| crystal | symmetry | case | theory | remark | result |
|---|---|---|---|---|---|
| AgCu2Sn4 | - | (10-11)-oriented film, around 7 Å in thickness, indices relative to the ordered structure's axes, outermost Sn exchanged for In | DFT-LDA | - | work function Φ 4.09 eV |
| Sc4SnBiN2 | P-6m2 | O substituting for N, 1 in 8 | r²SCAN+D3(BJ) | - | near-Fermi-level density of states (DOS, window half-width ≈ 0.4 eV) 0.440 states/eV per atom |
| ScV2AlO6 | R3, rhombohedral | Ge dopant on an Al site (Ge_Al), 1-in-4 replacement | r²SCAN | - | cell parameter a 5.062 Å; lattice parameter c 13.73 Å; mean dopant–neighbour distance over the 6 closest atoms 1.914 Å; relative change in mean atomic volume 1.218 % |
| CoSe2 | - | (100)-oriented film, thickness ~9 Å, S replacing the outermost Se atoms | DFT-LDA | - | work function Φ 5.23 eV |
| PdGeS | Pca21, orthorhombic | neutral S antisite on the Pd site (S_Pd), 24-atom host supercell, chemical potentials taken from the elemental phases | TM | doubtful: it includes the strain energy of another functional's geometry | ΔE_f 0.92 eV |
| HfPd6Al | P4/mmm | Ta substituting for Hf, 1 in 4 | HISS | - | near-Fermi-level density of states (DOS, window half-width ≈ 0.4 eV) 0.147 states/eV per atom |
| Pt2In3 | P-3m1 | - | r²SCAN+SOC | - | near-Fermi-level density of states (DOS, window half-width ≈ 0.4 eV) 0.218 states/eV per atom |
| Ni6HfGe4 | P-6m2 | Cu substituting for Ni (11-fold site), 1 in 18 | GGA-PBEsol | - | near-Fermi-level density of states (DOS, window half-width ≈ 0.4 eV) 0.494 states/eV per atom |
| SrTiSn3 | P63/mmc, hexagonal | (11-20) slab, film 10.4 angstroms in thickness | HISS | - | calculated E_g 0.00 eV |
| SrAg2Al5 | Immm | neutral Sr vacancy, 32-atom cell, from the pure elements | HSE | doubtful: it includes the strain energy of another functional's geometry | ΔE_f 2.98 eV |
| Mg2Ga5 | I4/mmm, tetragonal | neutral Ga monovacancy (V_Ga) (8-fold site), 28-site supercell, μ_Mg at the Mg-rich limit | HSE | doubtful: it includes the strain energy of another functional's geometry | ΔE_f 1.07 eV |
| Ta4Nb5 | P-3m1, trigonal | (10-10) slab, film 8.0 angstroms in thickness | r²SCAN | - | mean nearest-neighbour distance 2.678 Å; extent of the slab's atomic coordinates along the surface normal 6.473 Å; shortest interatomic distance d_min 2.542 Å |